According to r²SCAN-D4//ωB97X-D3(BJ), dissociative electron attachment to gas-phase Fe(C4H6)(CO) producing Fe(C4H6)⁻ and CO (ligand: butadiene) (remark: not checked against measurements; a ground state's spin is unsure) has a thermochemical threshold energy at 0 K of 1.66 eV.

According to PBEsol + defect scattering theory, Cu-site Zn in Al2Cu (I4/mcm) (remark: not checked against measurements) has a residual resistivity in the dilute limit (averaged over directions) of 0.290 μΩ cm per at.%.

According to scalar-relativistic MP2, the Ne–Pt pair (neutral atoms, isolated) (lowest electronic state obtained, classical binary collision, repulsive part of the potential only, energy in the centre-of-mass frame) (remark: not checked against measurements) has a momentum-transfer cross section (at 100 eV) of 3.40 Å², a momentum-transfer cross section (at 300 eV) of 2.09 Å², a momentum-transfer cross section (at 1000 eV) of 1.08 Å² and a momentum-transfer cross section (at 3000 eV) of 0.539 Å².

According to r²SCAN-D4//ωB97X-D3(BJ), a protonolysis intermediate (NbBr5 + N2H4 → Nb(NH2NH)Br4 + HBr, gas phase) (singlet electronic state, H still bonded to N and Nb newly bonded to N, no other reacting bonds present) (remark: not checked against measurements) has an enthalpy at 298 K relative to the separated reactants of -46.8 kJ/mol.

According to RPBE + defect scattering theory, P on Ru's site in Ru (P63/mmc) has a residual resistivity in the dilute limit (averaged over directions) of 8.41 μΩ cm per at.%.

According to r²SCAN+rVV10, tetragonal (P42/nmc) ZrO2 with Bi on 6.25% of the cation sites and compensating vacancies on 1.56% of the O sites (stress-free, one quasi-random Zr30Bi2O63 cell) has an effective coordination number of Bi of 5.9, a mean bond length of Bi of 2.298 Å, an effective coordination number of Zr of 6.6, a mean bond length of Zr of 2.150 Å, an effective coordination number of O of 3.3 and a mean bond length of O of 2.157 Å.

At the r²SCAN on r²SCAN+rVV10 geometries level, a C atom (bonded to 2 H and 2 C; one of 2 alike) of intact adsorbed Ru(EtCp)2 on bare Ir(111) (coverage 0.98 per nm²) (remark: partly dissociated, with a bond stretched by over 18%; at best metastable, as a reacted form is lower) shows a Bader charge of C (ground state) of 0.10 e and a range of the initial-state C 1s shifts over the like atoms (highest less lowest) of 0.18 eV.

According to LAK on r²SCAN geometries, an In atom (neighbours O at 2.04, 2.05, 2.16, 2.33, 2.40 and 2.56 Å; nearest metal Ga at 2.96 Å; 2.49 Å from the defect) at interstitial H (charge 0; as H on metal; nearest metals Zn at 1.7 Å, In at 2.3 Å, In at 2.5 Å, In at 3.1 Å and Zn at 3.2 Å) in non-crystalline In–Ga–Zn oxide with [In]:[Ga]:[Zn] = 5:1:6 (remark: a learned potential made the glass; the structure isn't a minimum in HSE06; this form is never the stable one in HSE06) has a net s spin on the atom (in its PAW sphere) of -0.003 electrons, a net p spin on the atom (in its PAW sphere) of -0.003 electrons and a net d spin on the atom (in its PAW sphere) of 0.000 electrons.

According to ωB97M-V/SMD//B3LYP-D4, the second intermediate in the aqueous cleavage of the Si-O bond of Si(OSiH3)(OH)2-OSiH3 (a cluster model of SiO2) by water (helped by HF) (3 further explicit waters, etchant at 1 mol/L, associative path; at this point: adduct) has a Si-O Wiberg bond order (bond to the leaving group) of 0.68, an intrinsic atomic orbital charge on the central Si of 1.88 e and an intrinsic atomic orbital charge on the leaving O of -1.01 e.

At the LAK on r²SCAN geometries level, an O atom (bonded to 3 In and 1 Zn at 1.95 to 2.47 Å) in amorphous In-Zn oxide (In:Zn = 5:1) (defect-free, quenched sample 1) (remark: such values missed their lab check; a learned potential made the glass) shows a quadrupole coupling C_Q of ¹⁷O of -2.98 MHz.

According to r²SCAN + T-matrix and Boltzmann transport, B-site Si in zinc-blende BP (+1 charge state, 1 × 10²⁰ defects per cm³, excluding phonon scattering by free carriers) (remark: this method missed its lab check on dopants that give free carriers) has a mean phonon-defect scattering rate from the force-constant change alone (1.5 THz) of 0.0088 ns⁻¹, a mean phonon-defect scattering rate from the force-constant change alone (2 THz) of 0.029 ns⁻¹, a mean phonon-defect scattering rate from the force-constant change alone (3 THz) of 0.16 ns⁻¹, a mean phonon-defect scattering rate from the force-constant change alone (4 THz) of 0.61 ns⁻¹, a mean phonon-defect scattering rate from the force-constant change alone (6 THz) of 6.1 ns⁻¹ and a mean phonon-defect scattering rate from the force-constant change alone (8 THz) of 44 ns⁻¹.

According to r²SCAN ΔSCF on r²SCAN+rVV10 geometries, an O atom (in C13H17HfO4; bonded to 2 O) of the adsorbed product of the step O-Hf(MeCp)2(OMe)* + O3 → O-Hf(MeCp)(OMe)(MeCpO3)* (earlier: Hf(MeCp)2Me(OMe) binds at O-H and loses Me as CH4) on (101) face of alpha-cristobalite SiO2 carrying 4.9 hydroxyls per square nanometre as single silanols (adsorption density 0.61 nm⁻²) (remark: its lab check passed, but had no case like this; the product may have lower forms) has an initial-state part of the O 1s shift (relative to the substrate's own line) of 2.93 eV.

According to RPBE//rev-vdW-DF2, the reaction cyclo[C(CC)CCHCHCH]* → cyclo[CCCHCHCH]* + C2* on Al/Ir-terminated IrAl(110) (remark: not checked against measurements) has a reaction energy (each species adsorbed separately) of 0.25 eV.

According to TASK, near-interface V_O, SiO2 on Si-strained Si0.5Ge0.5(001) (at a depth of 0.7 Å in amorphous SiO2 from interface 2, 2-fold coordinated by Si) (remark: one site in one model; shallow levels aren't counted) has a stable charge across the gap of Si0.5Ge0.5 of 0.00 e.

At the r²SCAN+rVV10 on rescaled rev-vdW-DF2 geometries level, the Pt(111) slab with a single Ag-for-Pt substitution at 2.3 Å depth (remark: the same calculation in rev-vdW-DF2 missed its lab check on pure metals) shows a substitution energy (Ag taken from solid Ag, Pt returned to solid Pt) of -0.12 eV and a segregation energy (from the like site 4.6 Å deep, negative if this site is favored) of -0.16 eV.

At the r²SCAN+rVV10 level, W-site Ge in 2H-Se2W (remark: this charge state isn't settled) shows a Bader charge of the Ge atom (defect charge 0) of 0.78 e.